Computed values

gaseous Ru(tBu-dad), name: (1,4-di-tert-butyl-1,4-diazabutadiene)ruthenium by G0W0@ωB97X-D3(BJ)//ωB97X-D3(BJ) (remark: not checked against measurements; a ground state's spin is unsure) → binding energy of occupied level 19 counted down from the HOMO, degenerate levels counted once 13.0 eV, binding energy of occupied level 20 counted down from the HOMO, degenerate levels counted once 13.1 eV, binding energy of occupied level 21 counted down from the HOMO, degenerate levels counted once 13.9 eV, binding energy of occupied level 22 counted down from the HOMO, degenerate levels counted once 14.4 eV, binding energy of occupied level 23 counted down from the HOMO, degenerate levels counted once 14.8 eV, binding energy of occupied level 24 counted down from the HOMO, degenerate levels counted once 15.3 eV
reaction Ti(CH3)Cl3* + H* → Ti(CH3)Cl2* + HCl* on Al-terminated γ-TiAl(110) precovered with 8.8 H per nm², in-plane cell area 1.37 nm² by harmonic transition-state theory on RPBE//rev-vdW-DF2 (remark: only an estimate, as no saddle converged; may be too fast, as any rise to the separated fragments isn't counted) → log10(kf/s⁻¹) at 200 °C, per site at unit coverages -6.1, log10(kf/s⁻¹) at 300 °C, per site at unit coverages -2.4, log10(kf/s⁻¹) at 400 °C, per site at unit coverages 0.2
TaC (tantalum carbide) in Fm-3m, Os substituting for C (Os_C), chemical-potential range limited by precipitation of the pure elements or by vacancies forming spontaneously, without other compounds as competing phases by PBEsol on r2SCAN geometries (remark: not checked against measurements) → solution energy of Os under Ta-rich conditions, relative to bulk Os 6.44 eV, solution energy of Os under C-rich conditions, relative to bulk Os 6.87 eV
a-InGaO (In:Ga = 1:1), O atom (bonded to 2 In and 1 Ga at 1.80 to 2.21 Å), quenched sample no. 8, free of defects by LAK on r2SCAN geometries (remark: such values missed their lab check; a learned potential made the glass; the sign means little, as η is near 1) → ¹⁷O quadrupole coupling C_Q (eQV_zz/h) 4.11 MHz
RuTi in Pm-3m, Cr on Ti's site, rich limits set by the pure elements or spontaneous vacancies, ignoring other compounds by r2SCAN (remark: not checked against measurements) → solution energy of Cr under Ru-rich conditions, relative to bulk Cr 0.36 eV, solution energy of Cr under Ti-rich conditions, relative to bulk Cr 2.06 eV
alpha-Al2O3 in R-3c, Os substituting for Al (Os_Al), charge +3, spin 1, about C1 symmetry, nucleus: O with 1 Os at 1.84 Å and 3 Al at 1.94 to 2.19 Å, 1.84 Å from the atom with the most spin by r2SCAN on HSE06 geometries → e²qQ/h for ¹⁷O 3.33 MHz, spin density integrated over the atom's Voronoi cell 0.127 electrons
Ge(100)-(2×1):H with one H per dimer atom, etch step (*Ge)2(*GeH)GeCl + HF(g) → (*Ge)2GeClF + *GeH2 (HF breaking the Ge-Ge dimer bond), simulation cell of 1.28 nm² by RPBE//r2SCAN+rVV10 (remark: r2SCAN+rVV10 missed its lab check on barriers) → E_act (adsorbed reactants → TS) 1.59 eV, ΔE‡ measured from the separated reactants 1.48 eV, reverse activation energy 1.38 eV
Sb-substituted anatase TiO2 with 4 of the Ti atoms replaced and 1 removed in every 16 formula units, lowest-energy configuration found, zero stress, space group P1 by r2SCAN+rVV10 (remark: not checked against measurements) → average length of the bonds to titanium 1.940 Å, shortest bond distance involving titanium 1.743 Å, effective co-ordination number of titanium 5.7, maximum atomic displacement of Ti relative to its ideal position 0.22 Å, average length of the bonds to antimony 1.971 Å, shortest bond distance involving antimony 1.901 Å
amorphous In-Ga-Zn oxide (In:Ga:Zn = 1:1:2), O atom (bonded to 2 In and 2 Zn; 2.79 Å from the defect) at an O vacancy (charge 0; the missing O was bonded to 1 In, 1 Ga and 2 Zn; nearest metals Ga at 1.6 Å, In at 1.6 Å, Zn at 2.7 Å, Zn at 2.9 Å and Ga at 3.1 Å) by HSE06 on r2SCAN geometries (remark: such values missed their lab check; a learned potential made the glass) → ¹⁷O quadrupole coupling C_Q (eQV_zz/h) 1.75 MHz
monoclinic HfO2 in P21/c, In substituting for Hf neighboring N substituting for O (In_Hf–N_O), charge +3, spin 1/2, on the O site with 3 Hf at a mean 2.08 Å, about C1 symmetry, nucleus: O with 1 N at 1.34 Å, 2 Hf at 2.23 to 2.50 Å and 1 In at 2.25 Å, 1.34 Å from the atom with the most spin by r2SCAN on HSE06 geometries (remark: in a test radical the isotropic part was over 25% off the all-electron value) → a_iso(¹⁷O) -29.6 MHz, ¹⁷O anisotropic HFCC A_aniso (A∥ = A_iso + 2A_aniso) -31.3 MHz
oxygen interstitial (O_i) in the vicinity of the SiO2–4H-SiC(1-100) interface, z = 0.1 Å into a-SiO2 (z = 0 at interface 2), nearest bonded atoms 3 Si at q = +2 and 2 Si at q = -2 by TASK (remark: one site in one model; a metastable level in HSE06; its rebonding leaves an atom further out short of a bond; its depth differs with its charge; the same calculation in HSE06 missed its lab check) → thermodynamic charge-state transition energy (-1/-2) measured from the valence band top of 4H-SiC 2.43 eV
rutile-phase GeO2 (space group P42/mnm) with 2.08% of the Ge atoms replaced by W (7.5×10²⁰ cm⁻³), neutral dopant array, unrelaxed cell (undoped r2SCAN lattice), site symmetry mmm, SOC off by TASK on r2SCAN geometries (remark: not checked against measurements; another form is close in energy, and other methods may prefer it) → average energy of the lowest minority-spin W d-like level in the conduction band referenced to the VBM 5.03 eV, lower edge of the lowest minority-spin W d band in the conduction band relative to the VBM 4.91 eV, top of the lowest W d level in the minority-spin channel of the conduction band above the valence band maximum 5.15 eV, electron filling of the lowest spin-minority W d-derived level in the conduction band 0.0 %, W weight of the lowest minority-spin W d level in the conduction band 56 %
reaction [Cr(C2H5O7P2)(H2O)4](aq) ⇌ [Cr(C2H5O7P2)(OH)(H2O)3]⁻(aq) + H⁺(aq), ligand, in any protonation state: 1-hydroxyethane-1,1-diphosphonate by PBE0-D3(BJ)/SMD//B3LYP-D4 with no outer waters and a literature proton hydration energy (remark: the same calculation in ωB97M-V/SMD missed its lab check; the method's mean absolute error on like measurements is 4.1 log units) → dissociation constant (pKa, 25 °C) 4.9
normal As–As bond plus 2 extra F atoms near the interface of Al2O3 with As-terminated In0.5Ga0.5As(001), 1.2 Å deep in In0.5Ga0.5As, interface 1, top As-terminated In0.5Ga0.5As(001)/Al2O3 interface by HISS (remark: one site in one model; the passivant doesn't stay bonded at the defect; the defect moves or rebonds away from this site; includes a wider rearrangement of the stack; not checked against measurements) → final-minus-initial energy of the passivation reaction, exchanging atoms with molecular F2, at EF = Ev + Eg/2 of In0.5Ga0.5As -8.60 eV, passivation reaction energy (negative if exothermic) from 2 HF, releasing H2 (Fermi level at mid-gap of In0.5Ga0.5As) -2.52 eV
a-InGaO (In:Ga = 1:5), Ga atom (bonded to 5 O; to 4 O without the defect; 3.80 Å from the defect) at an O vacancy holding one H (charge +1; as H on metal; the missing O was bonded to 3 Ga; nearest metals Ga at 1.8 Å, Ga at 2.0 Å, Ga at 2.1 Å, Ga at 3.1 Å and Ga at 3.6 Å) by r2SCAN (remark: not checked against measurements; a learned potential made the glass; without the cell's charged background, about 0.2 eV higher per unit of positive charge; with the core hole its sign may differ) → initial-state Ga 1s core-level binding energy shift relative to the Ga average in the defect-free film -0.40 eV, initial-state Ga 1s core-level binding energy shift relative to the same atom in the defect-free structure -0.15 eV
monoclinic ZrO2 in P21/c, Pd on Zr's site, charge -1, spin 1/2, about C1 symmetry, nucleus: Zr with 7 O at 2.00 to 2.32 Å, 3.94 Å from the atom with the most spin by PBEsol on HSE06 geometries → spin density integrated over the atom's Voronoi cell 0.015 electrons